compound; space group; expt.; theory; result
Zr₃PSBr₃; P3m1, No. 156; -; r2SCAN+rVV10; "density ρ 5.00 g cm⁻³; energy above the lowest-energy combination of other phases 78 meV/atom; energy of cohesion 5.20 eV atom⁻¹; total DOS at the Fermi energy 0.26 per eV per atom"
ordered Hg₀.₂₅Zn₀.₇₅Se; I4̄2m, No. 121; -; DFT (r2SCAN); "density ρ 6.10 g cm⁻³; energy above the lowest-energy combination of other phases 10 meV/atom; energy of cohesion 2.57 eV atom⁻¹"
Na₂MgPb; P6₃/mmc, No. 194; -; DFT-PBEsol; "density ρ 4.07 g cm⁻³; total DOS at the Fermi energy 0.06 per eV per atom"
KHoIn7; P4/mmm; -; DFT (r2SCAN); "density ρ 6.66 g cm⁻³; energy above the lowest-energy combination of other phases 64 meV/atom; total DOS at the Fermi energy 0.37 per eV per atom"
KIrTe₂; P3̄m1, No. 164; -; r2SCAN+rVV10; "density ρ 7.28 g cm⁻³; energy above the lowest-energy combination of other phases 22 meV/atom; energy of cohesion 4.02 eV atom⁻¹"
Be₄PN₂; Fd3̄m, No. 227; -; DFT (r2SCAN); "density ρ 2.55 g cm⁻³; energy of cohesion 4.67 eV atom⁻¹; total DOS at the Fermi energy 0.408 per eV per atom"
PdAuBi₂; P3̄m1, No. 164; -; DFT (r2SCAN); "density ρ 12.34 g cm⁻³; energy above the lowest-energy combination of other phases -19 meV/atom; total DOS at the Fermi energy 0.40 per eV per atom"
HfGeTe; P4/nmm, No. 129; density = 9.88 g/cm³ (tetragonal, X-ray density); DFT (r2SCAN); "density ρ 9.77 g cm⁻³; energy above the lowest-energy combination of other phases 32 meV/atom; energy of cohesion 4.90 eV atom⁻¹; total DOS at the Fermi energy 0.13 per eV per atom"
Na5Li3Nb8O24; R3; -; DFT (r2SCAN); "density ρ 4.53 g cm⁻³; energy above the lowest-energy combination of other phases 16 meV/atom; energy of cohesion 5.99 eV atom⁻¹"
ZrSe₂Cl₂; C2/m, No. 12; -; r2SCAN+rVV10; "density ρ 4.28 g cm⁻³; energy above the lowest-energy combination of other phases -9 meV/atom; energy of cohesion 4.39 eV atom⁻¹"
ZrTe3; P21/m; density = 6970 kg/m³; r2SCAN+rVV10; "density ρ 6.67 g cm⁻³; energy above the lowest-energy combination of other phases -16 meV/atom; energy of cohesion 4.20 eV atom⁻¹; total DOS at the Fermi energy 0.30 per eV per atom"
BaMg₂N₂; P3̄m1, No. 164; -; DFT (r2SCAN); "density ρ 4.52 g cm⁻³; energy above the lowest-energy combination of other phases 71 meV/atom; energy of cohesion 3.75 eV atom⁻¹"
ordered Ba₀.₅Sr₀.₅BeSi; P3̄m1, No. 164; -; DFT (r2SCAN); "density ρ 3.60 g cm⁻³; energy above the lowest-energy combination of other phases 90 meV/atom; energy of cohesion 3.74 eV atom⁻¹; total DOS at the Fermi energy 0.30 per eV per atom"
K₅BiWO₄; R3̄m, No. 166; -; DFT (r2SCAN); "density ρ 3.74 g cm⁻³; energy above the lowest-energy combination of other phases 17 meV/atom; energy of cohesion 4.03 eV atom⁻¹"
MgVFe₄Si₂; P4/mmm, No. 123; -; DFT (r2SCAN); "density ρ 6.70 g cm⁻³; energy above the lowest-energy combination of other phases 137 meV/atom; energy of cohesion 4.44 eV atom⁻¹; total DOS at the Fermi energy 0.58 per eV per atom"
CaCuP; P63/mmc; -; r2SCAN+rVV10; "density ρ 4.11 g cm⁻³; energy above the lowest-energy combination of other phases -126 meV/atom; energy of cohesion 4.30 eV atom⁻¹; total DOS at the Fermi energy 0.04 per eV per atom"
LiCo₂O₄; P2/m, No. 10; -; r2SCAN+U; "density ρ 4.83 g cm⁻³; energy above the lowest-energy combination of other phases 48 meV/atom"
SrPtH4; P4/mmm; -; DFT (r2SCAN); "density ρ 6.13 g cm⁻³; energy above the lowest-energy combination of other phases 169 meV/atom"
Pb₂CdF₆; P3̄m1, No. 164; -; DFT (r2SCAN); "density ρ 7.46 g cm⁻³; energy above the lowest-energy combination of other phases 19 meV/atom; energy of cohesion 3.85 eV atom⁻¹"
BaLaIn₂; P4/mmm, No. 123; -; DFT (r2SCAN); "density ρ 6.04 g cm⁻³; energy above the lowest-energy combination of other phases 26 meV/atom; energy of cohesion 3.28 eV atom⁻¹; total DOS at the Fermi energy 0.54 per eV per atom"
Ba₅CaC₁₂O₁₂N₁₂; R3̄, No. 148; -; r2SCAN+rVV10; "density ρ 3.78 g cm⁻³; energy above the lowest-energy combination of other phases 1 meV/atom; energy of cohesion 6.12 eV atom⁻¹"
LaNi₂; I4/mmm, No. 139; -; DFT-PBE; "density ρ 7.54 g cm⁻³; energy above the lowest-energy combination of other phases 60 meV/atom; energy of cohesion 4.86 eV atom⁻¹; total DOS at the Fermi energy 0.60 per eV per atom"
Ge₂P₂S₆; P2₁/c, No. 14; -; r2SCAN+D4; "density ρ 2.92 g cm⁻³; energy above the lowest-energy combination of other phases 27 meV/atom"
AcOsN₃; Pm3̄m, No. 221; -; r2SCAN+rVV10; "density ρ 12.23 g cm⁻³; energy above the lowest-energy combination of other phases 108 meV/atom; energy of cohesion 5.95 eV atom⁻¹; total DOS at the Fermi energy 0.36 per eV per atom"